| crystal | space group | functional | formation energy [eV per atom] |
|---|---|---|---|
| In2Sb4Se9 | P-3c1 | HSE06+D3 | -0.28 |
| CuHgInTe3 | Cm | HSE06+D3 | -0.28 |
| CaHf2Ir3 | P4/mmm | r2SCAN | -0.87 |
| Mn3As | Cmcm | r2SCAN | -0.12 |
| FeTe6O13 | R-3 | r²SCAN+U | -1.21 |
| Li3Al2CrO6 | C2/m | r²SCAN+U | -2.83 |
| Ge3As2O9 | P63/m | HSE06+D3 | -1.51 |
| TbAgSb2 | P4/nmm | r2SCAN | -0.72 |
| Zn2CoTa2O8 | C2/c | HSE06 | -2.30 |
| NdSiBr | P-3m1 | HSE06 | -1.39 |
| Mg2CdSe3 | Cc | r2SCAN | -1.24 |
| Cr3AlC2 | P63/mmc | r2SCAN | -0.06 |
| langasite-type CTGS | - | HSE06 | -2.77 |
| Y4Zr3O12 | P-1 | r²SCAN0 | -3.92 |
| Li2NiMn3O8 | R-3m | r²SCAN+U | -1.95 |
| Ca3Ga2N4 | C2/c | r2SCAN | -0.93 |
| SrIr2Si2 | I4/mmm | r2SCAN | -0.96 |
| HfGeTe3 | Pnma | r²SCAN+D4 | -0.59 |
| Ti3GaO | Pm-3m | PBEsol | -1.32 |
| AgCuCdSnS4 | I-4 | r2SCAN | -0.49 |
| tin sesquiselenide (Sn2Se3) | P-3m1 | r²SCAN+rVV10 | -0.43 |
| TiV2O4 | P-1 | r²SCAN+U | -2.63 |
| Tb2H4Se | R-3m | r2SCAN | -1.14 |
| V3W5 | P4/mmm | r2SCAN | -0.09 |
| Ag6IrF12 | R-3 | r2SCAN | -1.38 |
| Sc2RhIn | P4/mmm | r²SCAN+rVV10 | -0.79 |
| Ce2ZnBi4 | P-4m2 | r2SCAN | -0.68 |
| zirconium molybdate (ZrMo2O8) | C2/m | optB86b-vdW | -2.47 |
| gadolinium ditelluride (GdTe2) | Immm | r2SCAN | -1.37 |
| Nd4AsTe3 | Cmmm | r²SCAN+rVV10 | -1.76 |
| Cs2Ce2Se5 | Cmce | r²SCAN+rVV10 | -1.78 |
| Ag2SnTe2S | Cmc21 | r²SCAN+rVV10 | -0.16 |